DFT results

Formula & Symmetry & Theory & Mean density of states in a window of roughly ±0.2 eV centred on E$_{F}$ [states/eV per atom] \\
\hline
TiRh$_{7}$ & Fm$\bar{3}$m & HSE & 0.816 \\